Crystal  Symmetry  Case  Functional  Remark  Result
intermetallic Ti2VCu3  P3m1  at 2 gigapascals  rev-vdW-DF2  -  calculated band gap 0.00 eV
ordered GaTe0.5S0.5  R-3m  -1% biaxial strain parallel to (10-10)  DFT (LDA)  -  density of electronic states g(E) within roughly 0.2 eV on either side of the Fermi level 0.386 states/eV per atom; mean Fermi speed 8.487 10⁵ m/s; energy difference ΔE with respect to the unstrained lattice 1.330 meV/atom; average in-plane stress (σ_xx + σ_yy)/2 (tensile > 0) -1.052 GPa
Hf3Ti3C4  P3m1  -  DFT (LDA)  doubtful: it includes the strain energy of another functional's geometry  ΔE_f -0.78 eV/atom
intermetallic WPt  P4/mmm  -  PET-MAD-S 1.6 (machine-learned potential)  -  V/N 15.3 Å^3/atom
Al3Ga3NAs5  Pmm2  -1.6% biaxial strain parallel to (001)  DFT-PBE  -  lattice parameter a 3.870 Å; cell length b 3.870 Å; lattice parameter c 16.77 Å; theoretical density 4.488 g/cm³; mean NN distance 2.367 Å; minimum first-shell coordination distance d_min of Ga 2.154 Å
VSnS4 (vanadium tin sulfide)  Cmmm  at 1.5 gigapascals  DFT (LDA)  -  calculated band gap 0.00 eV
LaSc5GaN7 (lanthanum scandium gallium nitride)  Cm  -  DFT-PBEsol  -  theoretical density 5.231 g/cm³; mean NN distance 2.149 Å; lattice parameter a 10.62 Å; cell length b 3.177 Å; lattice parameter c 10.11 Å; conventional-cell β 98.14 °
PbC3  P-4m2  -  PET-OMat-S (machine-learned potential)  -  elastic stiffness c11 391.2 GPa; elastic stiffness c12 80.97 GPa; elastic stiffness c13 33.04 GPa; elastic stiffness c33 177.0 GPa; elastic stiffness c44 -16.78 GPa
ordered Ta0.6Nb0.4N  Amm2  (001)-plane biaxial strain: +1%, cell clamped out of plane  DFT-r2SCAN  -  density of electronic states g(E) within roughly 0.2 eV on either side of the Fermi level 0.036 states/eV per atom; energy difference ΔE with respect to the unstrained lattice 5.876 meV/atom; average in-plane stress (σ_xx + σ_yy)/2 (tensile > 0) 8.478 GPa
Ge2As2Te5  P-3m1  -1.2% biaxial strain in the (0001) plane  rev-vdW-DF2  -  V/N 27.4 Å^3/atom
Ca2AuGaO4 (calcium gold gallium oxide)  P4/mmm  -  DFT (LDA)  doubtful: it includes the strain energy of another functional's geometry  ΔE_f -2.04 eV/atom
α-pentatantalum trisilicide  I4/mcm  (110)-plane biaxial strain: -3%, cell clamped out of plane  DFT-PBE  -  density of electronic states g(E) within roughly 0.4 eV on either side of the Fermi level 0.355 states/eV per atom; energy difference ΔE with respect to the unstrained lattice 50.06 meV/atom; average in-plane stress (σ_xx + σ_yy)/2 (tensile > 0) -17.89 GPa